Simulation summary

DD-RSH-CAM run on molybdenite (MoS2) (P63/mmc), substitutional Sn on the S site (SnS) (remark: a charge may not be stable) finished: highest stable charge = 1 e
r²SCAN with HSE06 band edges run on ZrO2 (P42/nmc), interstitial Pd (remark: a further charge may be stable; a lower state may be missing) finished: highest stable charge = 4 e, lowest stable charge = 0.00 e
DD-RSH-CAM run on ordered Sc0.125Al0.875N (Cm), interstitial As atom (As(i)), ordered alloy (remark: a lower state may be missing; this method missed its lab check) finished: highest stable charge = 5 e
r²SCAN+rVV10 with HSE06 band edges run on zinc-blende GaSb (F-43m), W on Ga's site (remark: a further charge may be stable) finished: highest stable charge = 1 e, lowest stable charge = -1 e
HSE06 hybrid DFT run on Al2MgO4 spinel (Fd-3m), substitutional Co on the Mg site (CoMg) (remark: a charge may not be stable; a further charge may be stable; this method missed its lab check) finished: highest stable charge = 2 e
r²SCAN+rVV10 with HSE06 band edges run on InAs, interstitial Na atom (Na(i)) (remark: a lower state may be missing; this method missed its lab check) finished: highest stable charge = 1 e, lowest stable charge = 0.00 e
DD-RSH-CAM run on GaInZnO4 (R3m), substitutional Mg on the In site (MgIn) (remark: the carriers may be the host's own; a charge may not be stable; this method missed its lab check) finished: highest stable charge = 1 e
r²SCAN+rVV10 with HSE06 band edges run on 2H-MoTe2 (P63/mmc), Sb on Mo's site (remark: this method missed its lab check) finished: highest stable charge = 1 e
r²SCAN with HSE06 band edges run on zinc blende AlP, interstitial Ti atom (Ti(i)) (remark: a lower state may be missing; a charge may not be stable; a further charge may be stable) finished: highest stable charge = 4 e
r²SCAN+rVV10 with HSE06 band edges run on 2H-WSe2, substitutional Pd on the W site (PdW) finished: highest stable charge = 1 e
HSE06 hybrid DFT run on tungstenite (WS2) (P63/mmc), interstitial Mn atom (Mn(i)) (remark: a lower state may be missing; a further charge may be stable; this method missed its lab check) finished: highest stable charge = 2 e, lowest stable charge = 0.00 e
DD-RSH-CAM run on InP, substitutional Bi on the In site (BiIn) (remark: a further charge may be stable) finished: highest stable charge = 2 e, lowest stable charge = 0.00 e
DD-RSH-CAM run on BN (F-43m), interstitial Na (remark: the carriers may be the host's own; a lower state may be missing; a further charge may be stable; this method missed its lab check) finished: highest stable charge = 1 e, lowest stable charge = 0.00 e
DD-RSH-CAM run on B-Ta2O5, substitutional Br on the O site (BrO), site 4e (2 × Ta, mean bond length 1.91 Å) (remark: a further charge may be stable; this method missed its lab check) finished: highest stable charge = 3 e, lowest stable charge = 0.00 e
HSE06 hybrid DFT run on InN, substitutional C on the In site (CIn) (remark: a further charge may be stable; this method missed its lab check) finished: highest stable charge = 1 e, lowest stable charge = 0.00 e
r²SCAN with HSE06 band edges run on FeSi-type RuSi, interstitial Ti atom (Ti(i)) (remark: a lower state may be missing; the guest may have taken a host atom's site; a further charge may be stable; this method missed its lab check) finished: highest stable charge = 2 e
r²SCAN with HSE06 band edges run on sinoite (Si2ON2), interstitial W atom (W(i)) (remark: a lower state may be missing) finished: highest stable charge = 3 e, lowest stable charge = -3 e
DD-RSH-CAM run on monoclinic HfO2 (P21/c), interstitial Na atom (Na(i)) (remark: a lower state may be missing; the carriers may be the host's own; a further charge may be stable; this method missed its lab check) finished: highest stable charge = 1 e, lowest stable charge = 0.00 e
HSE06 hybrid DFT run on MgO, interstitial Ti atom (Ti(i)) (remark: a lower state may be missing; the guest may have taken a host atom's site; a further charge may be stable; this method missed its lab check) finished: highest stable charge = 4 e
r²SCAN with HSE06 band edges run on 3C-SiC, substitutional Au on the Si site (AuSi) (remark: a further charge may be stable) finished: highest stable charge = 1 e, lowest stable charge = -1 e
DD-RSH-CAM run on ordered Ga0.125Al0.875N (Cm), substitutional Y on the Ga site (YGa), ordered alloy finished: highest stable charge = 1 e, lowest stable charge = 0.00 e
DD-RSH-CAM run on cubic CaF2, interstitial Zn atom (Zn(i)) (remark: a lower state may be missing; a further charge may be stable; this method missed its lab check) finished: highest stable charge = 2 e, lowest stable charge = -2 e
HSE06 hybrid DFT run on trigonal Te (P3121), Sb on Te's site (remark: this method missed its lab check) finished: highest stable charge = 0.00 e, lowest stable charge = -1 e
HSE06 hybrid DFT run on Si, interstitial N atom (N(i)) (remark: a lower state may be missing; this method missed its lab check) finished: highest stable charge = 1 e, lowest stable charge = -1 e